Calculations on LaScSe3 (space group Pnma) with r2SCAN+rVV10 yield an average on-site force constant of La of 85 N/m, an average on-site force constant of Sc of 123 N/m and an average on-site force constant of Se of 99 N/m. Calculations on monoclinic Rb$_2$Bi$_2$(SeO$_3$)$_3$F$_2$ (space group Cm, monoclinic) with DFT (r2SCAN) yield an average on-site force constant of Rb of 46 N/m, an average on-site force constant of Bi of 172 N/m, an average on-site force constant of Se of 542 N/m, an average on-site force constant of O of 200 N/m and an average on-site force constant of F of 74 N/m. Calculations on Sr3GaP3 (space group Cmce) with r2SCAN+rVV10 yield an average on-site force constant of Sr of 73 N/m, an average on-site force constant of Ga of 152 N/m and an average on-site force constant of P of 101 N/m. Calculations on La2SnS5 (space group Pbam) with DFT (r2SCAN) yield an average on-site force constant of La of 113 N/m, an average on-site force constant of Sn of 146 N/m and an average on-site force constant of S of 100 N/m. Calculations on triclinic SnV$_3$O$_8$ (space group P1, triclinic) with r2SCAN+U yield an average on-site force constant of Sn of 391 N/m, an average on-site force constant of V of 370 N/m and an average on-site force constant of O of 221 N/m. With r2SCAN+U+rVV10, we obtain for RbTiBr3 (space group P-1) an average on-site force constant of Rb of 15 N/m, an average on-site force constant of Ti of 118 N/m and an average on-site force constant of Br of 59 N/m. Calculations on Mn2WSe4 (space group P1) with DFT (r2SCAN) yield an average on-site force constant of Mn of 134 N/m, an average on-site force constant of W of 244 N/m and an average on-site force constant of Se of 124 N/m. Calculations on LaBiIn2Te4 (space group P2/m) with r2SCAN+rVV10 yield an average on-site force constant of La of 90 N/m, an average on-site force constant of Bi of 44 N/m, an average on-site force constant of In of 26 N/m and an average on-site force constant of Te of 55 N/m. Calculations on monoclinic Fe$_3$O$_2$(PO$_4$)$_2$ (space group P2$_1$/c, monoclinic) with r2SCAN+U yield an average on-site force constant of Fe of 285 N/m, an average on-site force constant of P of 956 N/m and an average on-site force constant of O of 314 N/m. Calculations on KDyS2 (space group R-3m) with r2SCAN+rVV10 yield an average on-site force constant of K of 43 N/m, an average on-site force constant of Dy of 140 N/m and an average on-site force constant of S of 101 N/m. With DFT (r2SCAN), we obtain for orthorhombic Cu$_2$SiSeS$_2$ (space group Imm2, orthorhombic) an average on-site force constant of Cu of 68 N/m, an average on-site force constant of Si of 242 N/m, an average on-site force constant of Se of 139 N/m and an average on-site force constant of S of 184 N/m. Calculations on rhombohedral Ag$_6$ZnF$_{12}$ (space group R$\bar{3}$, rhombohedral) with DFT (r2SCAN) yield an average on-site force constant of Ag of 132 N/m, an average on-site force constant of Zn of 169 N/m and an average on-site force constant of F of 65 N/m. Calculations on rhombohedral Sr$_3$Bi$_2$Te$_2$S$_4$ (space group R$\bar{3}$m, rhombohedral) with r2SCAN+rVV10 yield an average on-site force constant of Sr of 84 N/m, an average on-site force constant of Bi of 88 N/m, an average on-site force constant of Te of 85 N/m and an average on-site force constant of S of 72 N/m. Calculations on NaDyS2 (space group R-3m) with DFT (r2SCAN) yield an average on-site force constant of Na of 32 N/m, an average on-site force constant of Dy of 143 N/m and an average on-site force constant of S of 102 N/m. Calculations on hexagonal Sr$_7$H$_{12}$Br$_2$ (space group P$\bar{6}$, hexagonal) with DFT (r2SCAN) yield an average on-site force constant of Sr of 91 N/m, an average on-site force constant of H of 40 N/m and an average on-site force constant of Br of 56 N/m. Calculations on triclinic Ag$_2$PdIrF$_8$ (space group P$\bar{1}$, triclinic) with DFT (r2SCAN) yield an average on-site force constant of Ag of 61 N/m, an average on-site force constant of Pd of 327 N/m, an average on-site force constant of Ir of 754 N/m and an average on-site force constant of F of 135 N/m. Calculations on orthorhombic Ca$_3$Ga$_5$ (space group Cmcm, orthorhombic) with DFT (r2SCAN) yield an average on-site force constant of Ca of 65 N/m and an average on-site force constant of Ga of 84 N/m. With r2SCAN+U, we obtain for trigonal ZnNiCoF$_6$ (space group P$\bar{3}$1c, trigonal) an average on-site force constant of Zn of 183 N/m, an average on-site force constant of Ni of 201 N/m, an average on-site force constant of Co of 216 N/m and an average on-site force constant of F of 117 N/m. Calculations on AlTiO3 (space group P1) with r2SCAN+U yield an average on-site force constant of Al of 298 N/m, an average on-site force constant of Ti of 302 N/m and an average on-site force constant of O of 242 N/m. Calculations on triclinic Ag$_6$CoF$_{12}$ (space group P$\bar{1}$, triclinic) with r2SCAN+U yield an average on-site force constant of Ag of 116 N/m, an average on-site force constant of Co of 312 N/m and an average on-site force constant of F of 70 N/m. Calculations on tetragonal Ba$_2$InMoO$_6$ (space group I4/mmm, tetragonal) with r2SCAN+U yield an average on-site force constant of Ba of 98 N/m, an average on-site force constant of In of 272 N/m, an average on-site force constant of Mo of 474 N/m and an average on-site force constant of O of 161 N/m. With DFT (r2SCAN), we obtain for tetragonal Ba$_3$Sc$_2$O$_6$ (space group I4/mmm, tetragonal) an average on-site force constant of Ba of 106 N/m, an average on-site force constant of Sc of 290 N/m and an average on-site force constant of O of 129 N/m. With r2SCAN+rVV10, we obtain for monoclinic SnSiS$_3$ (space group P2$_1$/c, monoclinic) an average on-site force constant of Sn of 72 N/m, an average on-site force constant of Si of 296 N/m and an average on-site force constant of S of 149 N/m. Calculations on CuBC4N4 (space group P-43m) with DFT (r2SCAN) yield an average on-site force constant of Cu of 101 N/m, an average on-site force constant of B of 488 N/m, an average on-site force constant of C of 822 N/m and an average on-site force constant of N of 690 N/m.